Computed values

| compound | system | method | remark | energy of the activated complex relative to the reactant in the gas phase [eV] |
|---|---|---|---|---|
| reaction SiH2I2* → SiH2I* + I* on Si-terminated PtSi(011) (axes b < a < c) precovered with 6.3 Cl per nm² | 1.58 nm² cell | optB88-vdW//rev-vdW-DF2 | the same calculation in rev-vdW-DF2 missed its lab check on clean surfaces' barriers; the barrier may be too high, as the path starts above the reactants' lowest state; the layer rearranges into a higher form than its reference, and a lower one may exist | 1.22 |
| reaction Ir(MeCp)(chd)* → Ir(cyclo[CH2CHCHCHCHCH])(MeCp)* + H* on Ir(111) precovered with 7.4 O per nm² | 1.61 nm² cell, chd: 1,3-cyclohexadiene | RPBE//rev-vdW-DF2 | any barrier to entering the layer is left out | 0.68 |
| CH3C(CH2)OH* dissociation to CH2C(CH2)OH* + H* at the (111) surface of copper | - | RPBE//rev-vdW-DF2 | - | 1.65 |
| Si2Cl6* dissociation to 2 SiCl3* on the Si termination of Mo3Si(110) | - | RPBE//rev-vdW-DF2 | only an estimate, as no saddle converged | 1.62 |
| decomposition of surface-bound SiCl3OCH(CH3)2 to surface-bound CH3CH(CH3)O and SiCl3 on silicon-terminated C54-TiSi2(111) | - | RPBE//rev-vdW-DF2 | only an estimate, as no saddle converged | 2.24 |
| reaction Ru(C2H5)Cp(CO)2* → Ru(cyclo[CCHCHCHCH])(C2H5)(CO)2* + H* on Ru(0001) precovered with 10.1 O per nm² | 1.59 nm² cell | RPBE//rev-vdW-DF2 | any barrier to entering the layer is left out | 1.82 |
| surface reaction C6H6(ads) → cyclo[CCHCHCHCHCH](ads) + H(ads) on Co(0001) | - | RPBE//rev-vdW-DF2 | - | 1.33 |
| SiBrI3* → SiBrI2* + I* on the Si-terminated tetragonal WSi2(112) surface | - | rev-vdW-DF2 | this method missed its lab check | -2.10 |